Relaxed structures from a DFT study of a Si vacancy near the interface of SiO2 on Si(111)

They can include metastable forms and reference structures, such as a clean host or a free molecule. Learned potentials proposed many of the starting structures, and made any amorphous part.

A periodic cell (H12O170Si363, charge -2), relaxed in HSE06:
545
Lattice="11.5491 13.3358 0 -11.5491 13.3358 0 -0.2515 0.7446 30.4363" pbc="T T T"
Si -1.988 3.671 0.576
Si -2.018 16.982 0.56
Si -0.111 0.309 0.719
Si -1.96 10.315 0.707
Si -5.948 10.356 0.71
Si 5.589 10.388 0.732
Si -3.936 13.575 0.678
Si 7.603 13.57 0.677
Si -0.077 13.662 0.725
Si -1.971 23.612 0.697
Si 1.956 3.503 0.771
Si 0.048 7.008 0.779
Si 3.742 7.042 0.784
Si -7.772 13.761 0.817
Si 3.756 13.785 0.814
Si 1.954 16.776 0.765
Si 5.686 16.968 0.834
Si 0.032 20.243 0.751
Si 3.753 20.268 0.753
Si 1.846 23.63 0.75
Si -3.925 6.897 0.874
Si -5.887 16.992 0.856
Si -3.934 20.231 0.878
Si 1.848 10.556 1.016
Si -3.952 9.206 1.376
Si 7.576 9.204 1.381
Si -3.915 15.84 1.416
Si 7.666 15.84 1.406
Si -0.119 15.869 1.449
Si -0.083 2.541 1.46
Si 1.9 5.784 1.502
Si -1.914 5.869 1.498
Si -7.798 9.159 1.528
Si -9.699 12.543 1.457
Si -5.877 12.549 1.52
Si -1.994 12.526 1.502
Si 9.54 12.495 1.488
Si 5.658 12.577 1.538
Si 1.897 19.045 1.492
Si -1.945 19.155 1.49
Si -0.061 22.482 1.505
Si -0.036 9.255 1.567
Si 3.725 9.269 1.609
Si -5.906 19.222 1.606
Si 5.676 19.175 1.595
Si 1.846 12.821 1.818
Si -7.733 15.878 1.779
Si 3.85 15.874 1.787
Si -0.071 2.524 3.835
Si -3.955 9.145 3.776
Si 7.63 9.145 3.779
Si -9.707 12.502 3.828
Si 9.553 12.482 3.843
Si 0.059 15.543 3.803
Si -3.924 15.832 3.802
Si 7.666 15.834 3.794
Si -1.916 19.051 3.843
Si -1.946 5.876 3.854
Si 1.873 5.859 3.867
Si -7.786 9.122 3.873
Si -0.043 9.353 3.913
Si 3.732 9.37 3.947
Si -5.876 12.5 3.873
Si -2.023 12.481 3.865
Si 5.695 12.505 3.899
Si 1.872 19.02 3.856
Si 5.634 19.075 3.922
Si -5.885 19.236 3.936
Si -0.068 22.448 3.854
Si 3.632 15.529 4.048
Si -7.767 15.857 4.066
Si 1.824 13.601 4.247
Si -3.889 4.728 4.591
Si -0.05 4.74 4.648
Si -5.857 7.998 4.628
Si -1.971 8.133 4.606
Si 1.847 8.12 4.624
Si -7.798 11.366 4.632
Si -3.95 11.355 4.605
Si 7.629 11.357 4.606
Si 0.054 11.668 4.634
Si -2.007 14.714 4.584
Si 5.752 14.724 4.639
Si 9.568 14.717 4.611
Si -0.019 17.827 4.602
Si -3.928 18.063 4.594
Si -1.998 21.315 4.589
Si 1.849 21.285 4.603
Si -0.071 24.693 4.609
Si 3.77 4.766 4.732
Si 5.663 8.156 4.651
Si 3.619 11.686 4.674
Si -9.724 14.713 4.666
Si -5.821 14.714 4.677
Si 3.741 17.845 4.681
Si 1.838 14.48 6.747
Si -0.04 17.959 6.948
Si -3.916 4.695 6.951
Si -0.064 4.713 6.996
Si -5.854 8.019 6.981
Si -2.015 8.041 6.972
Si 1.851 8.055 6.974
Si 5.719 8.055 6.999
Si -3.931 11.346 6.966
Si 7.638 11.347 6.967
Si -7.786 11.361 6.992
Si -0.107 11.379 6.963
Si 3.798 11.382 6.999
Si -9.718 14.694 7.02
Si -5.824 14.691 7.018
Si -1.985 14.677 6.952
Si 5.717 14.674 6.989
Si 9.552 14.699 6.971
Si -3.905 18.03 6.954
Si 3.756 17.971 7.003
Si -1.992 21.339 6.959
Si 1.852 21.327 6.954
Si -0.075 24.692 6.966
Si 3.778 4.725 7.057
Si -1.995 3.592 7.744
Si 1.836 10.281 7.74
Si 1.851 16.742 7.651
Si -1.991 16.899 7.731
Si 5.721 16.902 7.742
Si -0.063 20.201 7.726
Si 3.772 20.212 7.743
Si 1.837 23.556 7.738
Si -0.093 0.235 7.78
Si 1.848 3.591 7.785
Si -3.926 6.912 7.762
Si -0.071 6.944 7.756
Si 3.779 6.956 7.777
Si -5.854 10.246 7.762
Si -2.001 10.253 7.769
Si 5.711 10.265 7.783
Si -7.772 13.588 7.78
Si -3.902 13.566 7.76
Si -0.072 13.569 7.787
Si 3.766 13.586 7.786
Si 7.639 13.568 7.759
Si -5.825 16.928 7.756
Si -3.92 20.247 7.765
Si -1.989 23.568 7.753
Si 1.852 16.854 10.03
Si -1.997 3.592 10.093
Si 1.851 3.587 10.13
Si -3.928 6.919 10.128
Si -0.063 6.932 10.114
Si 3.781 6.931 10.12
Si -5.851 10.247 10.119
Si 1.829 10.243 10.092
Si -2.001 10.255 10.13
Si 5.711 10.261 10.134
Si -7.774 13.586 10.144
Si -3.919 13.562 10.11
Si -0.101 13.572 10.136
Si 3.781 13.593 10.143
Si 7.633 13.563 10.11
Si 11.451 13.567 10.136
Si -5.818 16.922 10.099
Si -1.995 16.917 10.081
Si 5.731 16.912 10.086
Si -0.058 20.231 10.087
Si 3.776 20.229 10.09
Si -3.923 20.254 10.13
Si -1.99 23.577 10.12
Si 1.829 23.554 10.091
Si -0.088 2.471 10.877
Si -1.984 5.819 10.879
Si 1.863 5.812 10.906
Si -3.918 9.148 10.911
Si -0.086 9.139 10.939
Si 3.765 9.155 10.874
Si -9.712 12.439 10.87
Si -5.842 12.467 10.92
Si 1.839 12.456 10.876
Si 5.708 12.476 10.929
Si 9.529 12.457 10.948
Si -7.748 15.839 10.88
Si -3.901 15.787 10.873
Si -0.084 15.801 10.869
Si 3.799 15.834 10.873
Si 7.648 15.787 10.874
Si -5.857 19.133 10.903
Si -1.984 19.141 10.871
Si 1.863 19.085 10.85
Si 5.693 19.12 10.894
Si -0.085 22.442 10.923
Si -3.913 22.483 10.914
Si 3.764 22.457 10.855
Si -2.021 12.466 10.955
Si -0.084 2.474 13.217
Si -1.97 5.823 13.226
Si 3.759 9.146 13.211
Si -9.723 12.426 13.214
Si 1.828 12.435 13.218
Si -3.889 15.784 13.221
Si -0.082 15.811 13.21
Si 7.662 15.784 13.221
Si -7.734 15.866 13.226
Si 3.814 15.868 13.218
Si 1.875 19.115 13.224
Si -1.968 19.152 13.22
Si 3.758 22.465 13.194
Si 1.874 5.808 13.266
Si -0.103 9.124 13.316
Si -3.916 9.153 13.271
Si -5.848 12.473 13.285
Si -2.051 12.474 13.324
Si 5.706 12.477 13.291
Si 9.503 12.469 13.321
Si -5.863 19.121 13.261
Si 5.684 19.115 13.254
Si -0.101 22.444 13.303
Si -3.909 22.488 13.273
Si -9.664 14.692 13.824
Si 1.886 14.697 13.827
Si -5.858 8.027 13.934
Si 5.693 8.034 13.94
Si -3.888 18.018 13.924
Si 7.662 18.018 13.924
Si -0.056 4.692 14.013
Si 1.865 8.027 14.045
Si -7.784 11.337 14.002
Si 3.766 11.351 14.016
Si -5.833 14.726 14.013
Si 5.715 14.73 14.011
Si -0.054 18.023 14.007
Si 1.865 21.337 14.017
Si -2.039 8.005 14.128
Si -0.121 11.365 14.059
Si -1.975 14.712 14.099
Si 9.573 14.708 14.102
Si -2.037 21.332 14.125
Si -0.121 24.686 14.052
Si -3.964 11.343 14.174
Si 7.589 11.343 14.175
Si -7.781 18.054 14.173
Si 3.766 18.05 14.166
Si -9.623 14.671 16.106
Si 1.927 14.675 16.108
Si -5.862 8.031 16.249
Si -3.864 17.986 16.238
Si 7.687 17.987 16.239
Si 5.689 8.033 16.256
Si -7.817 11.329 16.346
Si -0.024 4.702 16.359
Si 1.876 8.03 16.398
Si 3.733 11.337 16.36
Si -0.181 11.358 16.416
Si -5.836 14.74 16.357
Si 5.714 14.743 16.355
Si -0.022 18.037 16.354
Si 1.876 21.353 16.373
Si -0.181 24.685 16.412
Si -2.078 7.943 16.526
Si -1.945 14.736 16.491
Si 9.604 14.734 16.494
Si -2.076 21.274 16.523
Si -4.012 11.324 16.591
Si 7.541 11.324 16.593
Si -7.782 18.065 16.618
Si 3.766 18.065 16.611
Si -11.479 13.612 17.049
Si -7.754 13.57 17.01
Si 3.797 13.578 17.016
Si 1.815 3.442 17.137
Si -4.104 6.783 17.148
Si 1.761 10.27 17.084
Si 0.07 13.618 17.052
Si 1.815 16.779 17.139
Si 5.794 16.975 17.147
Si 1.763 23.593 17.067
Si -1.936 3.671 17.225
Si -0.042 6.918 17.163
Si -3.938 13.634 17.157
Si 7.609 13.634 17.158
Si -5.755 16.973 17.153
Si -1.937 17.007 17.22
Si -4.104 20.117 17.151
Si -0.039 20.251 17.156
Si 3.851 7.049 17.303
Si -5.998 10.146 17.258
Si 5.553 10.149 17.264
Si -2.067 10.167 17.302
Si 3.849 20.382 17.294
Si -2.069 23.495 17.303
H -7.813 13.597 18.489
H 3.742 13.615 18.495
O -10.997 13.783 18.629
O 0.551 13.79 18.632
O 1.526 2.984 18.715
O -4.648 6.465 18.699
O 1.644 10.302 18.716
O 1.528 16.325 18.719
O -4.641 19.797 18.705
O 1.656 23.614 18.7
O -4.114 13.851 18.783
O 7.43 13.85 18.785
O -5.425 17.215 18.763
O 6.12 17.216 18.758
O -1.823 3.905 18.865
O 4.14 7.444 18.908
O -6.31 9.845 18.874
O 5.245 9.848 18.881
O -1.826 17.244 18.859
O 4.129 20.78 18.899
O -2.019 9.982 18.954
O -2.024 23.301 18.955
Si 0.166 6.818 19.492
Si -10.348 14.959 19.532
Si 1.205 14.963 19.535
Si 0.167 20.152 19.485
Si -4.992 18.507 19.649
Si 6.552 18.509 19.642
Si -7.012 8.727 19.843
Si 4.54 8.731 19.849
H 1.208 5.841 19.881
H 1.205 19.171 19.875
O -1.293 6.266 20.034
O -1.295 19.605 20.025
O 0.604 8.281 20.099
Si 1.613 9.559 20.138
O -3.582 11.69 20.134
O 7.962 11.68 20.121
O 0.604 21.613 20.098
Si 1.615 22.889 20.13
Si -2.031 4.819 20.197
Si -3.519 13.297 20.159
Si 8.023 13.287 20.158
Si -2.028 18.156 20.192
O -2.002 13.793 20.339
O 9.54 13.784 20.341
O -9.006 14.431 20.26
O 2.548 14.432 20.259
O -3.623 4.907 20.446
Si -2.653 10.394 20.38
Si -2.657 23.723 20.379
O 3.14 9.195 20.512
O -3.619 18.241 20.455
O 3.141 22.527 20.515
O 0.13 1.895 20.705
O 0.139 15.232 20.714
O -6.23 18.709 20.688
O 5.314 18.711 20.68
O -3.566 9.246 21.046
O -6.018 8.499 21.126
O 5.528 8.509 21.138
O -3.566 22.581 21.062
O 1.112 10.646 21.211
O 1.109 23.985 21.192
O -1.496 10.714 21.438
O 7.197 13.842 21.393
O -4.343 13.864 21.39
Si -0.903 14.228 21.43
Si 10.642 14.224 21.426
O -1.498 24.055 21.432
O -1.426 4.153 21.518
O -6.785 14.738 21.547
O -1.407 17.489 21.505
O 4.762 14.738 21.555
Si -8.382 14.806 21.692
Si 3.164 14.806 21.695
O -0.156 12.896 21.941
O -0.151 26.232 21.936
Si -4.835 9.156 22.045
Si -0.115 11.285 22.02
Si -0.114 24.621 22.009
Si 6.711 9.162 22.06
O -8.836 16.303 22.123
O 2.706 16.302 22.123
Si -6.361 18.844 22.297
Si 5.194 18.846 22.289
Si -5.517 14.23 22.392
Si 6.031 14.227 22.396
O 1.398 6.88 22.622
O -5.236 10.613 22.62
O 6.32 10.623 22.634
O -1.529 15.117 22.637
O 10.017 15.109 22.636
O 1.405 20.196 22.597
O -4.907 6.085 22.685
O -4.918 19.423 22.704
O 3.941 6.442 22.776
O -8.902 13.784 22.843
O 2.642 13.784 22.844
O 3.951 19.782 22.773
Si -1.125 3.338 22.863
Si -1.124 16.682 22.859
H 0.638 7.315 23.006
H 0.631 20.615 22.972
O -6.438 17.44 23.094
O 5.118 17.442 23.085
O 0.418 3.42 23.23
O 0.414 16.769 23.247
O -5.952 12.972 23.27
O 5.593 12.979 23.287
O -4.428 8.393 23.434
O -4.964 15.345 23.403
O 6.595 15.348 23.394
Si 1.98 3.393 23.509
O 0.029 10.829 23.547
Si 1.979 16.73 23.512
O -4.444 21.733 23.451
O 0.031 24.162 23.535
Si 2.553 6.358 23.631
Si 2.557 19.69 23.618
Si -5.501 11.569 23.89
Si 6.051 11.578 23.904
Si -4.508 6.887 24.013
Si -4.53 20.228 24.033
O -1.859 3.999 24.123
O 2.42 4.817 24.055
O -1.88 17.355 24.098
O 2.433 18.153 24.053
Si -5.566 16.614 24.171
Si 5.991 16.617 24.162
Si -9.275 14.05 24.405
Si 2.272 14.051 24.408
O -3.107 6.322 24.621
O -9.201 15.641 24.644
O 2.348 15.642 24.645
O -3.131 19.662 24.645
O -10.791 13.607 24.68
O 0.759 13.603 24.684
O -6.728 11.067 24.8
O 4.828 11.069 24.817
O -4.332 17.398 24.823
O 7.228 17.401 24.81
O -4.217 11.765 24.869
O 7.337 11.78 24.881
H -1.683 13.112 24.886
H 9.866 13.124 24.899
O 2.382 7.134 25.05
Si 0.731 10.587 24.969
O 2.307 10.9 24.965
O 2.373 20.477 25.028
Si 0.728 23.92 24.96
O 2.305 24.229 24.954
Si -2.896 4.759 25.069
Si -2.906 18.095 25.072
O -5.753 19.982 25.088
O 5.828 19.972 25.073
O 0.611 9.023 25.299
O -8.234 13.259 25.35
O 3.32 13.265 25.348
O 0.599 22.36 25.298
O -6.533 16.195 25.39
O 5.025 16.201 25.382
Si -7.998 11.676 25.59
Si 3.555 11.684 25.6
Si -0.434 13.072 25.644
Si -0.428 26.409 25.646
O 0.004 11.551 26.038
O 0.007 24.887 26.032
Si 1.49 7.95 26.125
Si 1.474 21.273 26.11
Si -4.025 11.995 26.467
Si 7.553 12.018 26.474
O -2.439 4.662 26.615
O -2.423 17.978 26.607
Si -5.816 19.622 26.675
Si 5.757 19.615 26.658
O -2.619 11.342 26.927
O 8.946 11.322 26.918
O -4.08 13.558 26.854
O 7.564 13.585 26.852
O 0.363 7.17 27.009
O -0.582 13.971 26.96
O 10.991 13.966 26.971
Si -6.476 16.604 26.954
Si 5.092 16.599 26.95
O -5.767 18.056 27.043
O 5.806 18.052 27.039
O 0.339 20.482 26.973
O -4.478 7.017 27.189
O 2.498 8.617 27.197
O -7.787 11.461 27.18
O 3.77 11.483 27.19
O -4.491 20.347 27.192
O 2.477 21.921 27.2
O 4.38 6.823 27.339
O -5.196 11.254 27.261
O 6.367 11.335 27.296
O 4.388 20.155 27.281
O -7.932 16.683 27.616
O 3.646 16.667 27.625
O 5.924 15.467 27.729
O -0.612 3.157 27.795
O -0.923 9.414 27.784
O -5.658 15.479 27.755
O -3.095 15.763 27.772
O 8.477 15.795 27.846
O -0.919 22.723 27.802
Si -2.114 3.738 27.911
O 1.573 15.145 27.887
O -0.636 16.464 27.861
Si -2.14 17.042 27.905
O -6.669 9.244 28.043
O 4.924 9.267 27.982
Si -6.538 10.847 28.019
Si 5.025 10.874 28.023
Si -4.268 14.704 27.978
Si 7.316 14.712 27.986
O -9.978 15.134 27.959
Si 3.766 21.422 28.043
Si -0.024 1.673 28.067
O -2.055 7.086 28.132
Si -0.627 7.843 28.113
Si 3.786 8.135 28.051
Si -2.243 10.303 28.108
Si -0.013 14.982 28.072
O -2.073 20.403 28.12
Si -0.637 21.14 28.097
Si -2.239 23.62 28.103
O -3.477 9.257 28.235
O -3.481 22.585 28.227
Si -3.559 7.649 28.321
Si -3.57 20.978 28.32
Si -8.864 16.005 28.736
Si 2.686 15.971 28.716
O -2.282 4.472 29.345
O -2.375 17.773 29.329
O -0.464 1.107 29.509
O -2.085 11.104 29.49
O 5.059 11.344 29.549
O -6.476 11.367 29.532
O -4.23 14.106 29.469
O 7.323 14.091 29.469
O -0.374 14.354 29.508
O 3.388 21.019 29.542
O -2.086 24.431 29.483
O 1.985 3.852 29.611
O 0.019 7.728 29.576
O 3.405 7.818 29.571
O 3.477 14.884 29.623
O 1.987 17.145 29.6
O 0.02 20.975 29.55
O -4.254 7.264 29.705
O -8.039 14.95 29.653
O -4.263 20.604 29.708
H 1.607 24.336 29.694
H 5.291 17.718 29.788
H -6.313 17.754 29.813
H 1.617 11.489 29.968
